Calculated properties

InB5P3Sb3 in P3m1, trigonal by PBEsol+D3(BJ) → density of states within about 0.4 eV of the Fermi level 0.151 states/eV per atom
ordered Mg0.8Zn0.2S in I-4m2, tetragonal by r2SCAN+rVV10 → volume 21.8 Å³/atom
MgZr2C in R3m by PBEsol → lowest optical phonon at the zone centre (negative if imaginary) 111.2 cm⁻¹
NaPd3B in P6/mmm, hexagonal by HSE06 → density of states within about 0.2 eV of the Fermi level 0.150 states/eV per atom, shear modulus (Hill average) 24.28 GPa, Young's modulus (Hill average) 68.07 GPa, elastic constant C11 204.7 GPa, elastic constant C12 92.24 GPa, elastic constant C13 42.48 GPa
BiIn3S2Te4 in R3m, rhombohedral, at the lattice parameters of BiSc3S2Te4 by r2SCAN+D3(BJ) → mean distance to the nearest neighbour 2.812 Å, mean distance from the In site to its first shell of neighbours 2.880 Å
Ir3Ga in Cmmm by r2SCAN → density 18.94 g/cm³, mean distance to the nearest neighbour 2.697 Å, lattice constant a 5.527 Å, lattice constant b 7.460 Å, lattice constant c 2.749 Å, mean distance from the Ga site to its 12 nearest neighbours 2.717 Å
HHgOF in Pnma by PBEsol → energy of formation -1.02 eV/atom
Hg2Zn4Se3Te3 in P3m1, trigonal by Stillinger-Weber (force field) (remark: without LO-TO splitting) → top optical phonon 310 cm-1